- Ca₃LaTe₄ (space group I4/mmm): r2SCAN+rVV10 average QTAIM atomic volume of Ca 14.9 Å3, average QTAIM atomic volume of La 24.0 Å3, average QTAIM atomic volume of Te 47.5 Å3